Calculated properties

Q: What does DD-r2SCANH give for Ni$_4$SnSiO$_8$ (F$\bar{4}$3m) (pressure: 4 GPa)?
A: The calculated electronic band gap is 3.51 eV.

Q: What does HISS give for TiMoReS$_6$ (Cm) (pressure: 3 GPa)?
A: The calculated electronic band gap is 0.00 eV.

Task: estimate the PBEsol+D3(BJ) result for SrPbSn$_2$O$_6$ (R3) (+0.8% strain applied along the [0001] axis).
Answer: calculated electronic band gap 2.37 eV

Q: What does HSE06 give for SrSn$_3$Se$_4$ (Cmmm)?
A: The calculated electronic band gap is 0.20 eV.